Simulation summary

r2SCAN meta-GGA gives the ZrAgH (101) surface (P4/nmm, tetragonal) a surface energy of 1.5 J/m².